formula  symmetry  theory  mean distance from Ta to its 15 nearest neighbours [Å]
Fe$_{3}$TiTa$_{2}$As$_{3}$  #38  DFT-PBEsol  2.864